DFT results

compound, space group, system, functional, D(E) averaged from about 0.4 eV below to about 0.4 eV above E_F [states/eV per atom]
ordered Hf3In0.75Ga0.25, No. 123, "neutral Hf vacancy defect (Vac_Hf) (site 5 of 5), 32 atoms per supercell", TM, 0.898